Computed values

| compound | symmetry | case | theory | near-Fermi-level density of states (DOS, window half-width ≈ 0.2 eV) [states/eV per atom] |
|---|---|---|---|---|
| Ta2TiSi2C5 | P3m1 | at 5 GPa | r2SCAN | 0.302 |